Simulation summary

Crystal  Case  Theory  Mean C-W bond length to the surface [Å]  Mean O-W bond length to the surface [Å]  Bader charge of the largest adsorbed moiety of a molecule, averaged over the molecules [e]  Δμ per cell vs. the uninhibited surface (positive for positive end outward) [e Å]
bare W(110)  inhibitor layer of methoxytrimethylsilane (bound by SiMe3(OMe) → SiC4H11O* + ½ H2), 1.48 nm² cell, 0.7 molecules per nm²  r2SCAN+rVV10  2.37  2.25  -0.61  0.85